DFT results

According to DFT-r2SCAN, monoclinic GaCr4V (C2/m) has a resistivity times mean free path along worst axis of 54.5 ×10⁻¹⁶ Ω m². At the r2SCAN+rVV10 level, rhombohedral Sr2P2Se6 (R-3) shows a field gradient Vzz (Sr) of 2.80 ×10²¹ V/m², a field gradient's asymmetry (Sr) of 0.00, a quadrupole coupling size (Sr) of 20.6 MHz, a highest NQR line (Sr) of 3.44 MHz, a field gradient Vzz (P) of -0.27 ×10²¹ V/m² and a field gradient's asymmetry (P) of 0.00. At the DFT-r2SCAN level, MgPt5As (P4/mmm) shows a states at the Fermi level of 0.39 per eV per atom. According to r2SCAN+U+rVV10, triclinic CoN4H10S2O8 (P-1) has a shear modulus of 22.0 GPa, a Young's modulus of 57.3 GPa, a Poisson ratio of 0.30, a density of 2.51 g/cm³, a hydrostatic bulk modulus of 45.3 GPa and a universal anisotropy index of 2.0. According to DFT-r2SCAN, monoclinic Sn2In3Sr2 (C2/m) has a volume of 30.4 Å³/atom. At the DFT-r2SCAN level, orthorhombic MoTaBa2N5 (Cmc21) shows an electrons per atom (filled shells, N 2p) of 4.2 and a band centre from the valence band top (filled shells, N 2p) of -2.23 eV. At the r2SCAN+rVV10 level, monoclinic TlCsAs (C2/m) shows a volume of 37.2 Å³/atom. At the r2SCAN+U level, Li3CrV4O8 (C2/m) shows an effective density of valence states at 300 K of 7.4e+19 per cm³, a distance to the next valence band of its spin of 0.28 eV and a distance to the valence top of the other spin of 0.14 eV. According to DFT-r2SCAN, cubic RhRuMnHf (F-43m) has a mean Bader charge (Hf) of 1.65 e, a mean Bader charge (Mn) of 0.68 e, a mean Bader charge (Ru) of -1.12 e and a mean Bader charge (Rh) of -1.21 e. According to DFT-r2SCAN, orthorhombic SnNi2Pr2 (Immm) has a states at the Fermi level per eV per atom of its element (Pr 5d) of 0.82, a states at the Fermi level per eV per atom of its element (Ni 3d) of 0.47, a states at the Fermi level per eV per atom of its element (Sn 5s) of 0.037 and a states at the Fermi level per eV per atom of its element (Sn 5p) of 0.38. According to DFT-r2SCAN, orthorhombic AuY2As (Cmcm) has a mean Bader charge (Y) of 1.78 e, a mean Bader charge (Au) of -1.67 e and a mean Bader charge (As) of -1.89 e. According to DFT-r2SCAN, rhombohedral NbAgO3 (R3c) has a bulk over shear modulus of 4.16, a longitudinal sound speed of 5.34 km/s, a transverse sound speed of 2.28 km/s, a mean sound speed of 2.58 km/s, a Debye temperature of 333 K and a minimum lattice thermal conductivity of 1.0 W/(m K).